ωB97X-D3(BJ) run on gaseous AlMe2(hmds), name: (bis(trimethylsilyl)amido)dimethylaluminium finished: q_Hirshfeld(Al) = 0.55 e, net charge on each methyl ligand from Hirshfeld population analysis = -0.19 e, Hirshfeld charge on the bis(trimethylsilyl)amido ligand = -0.17 e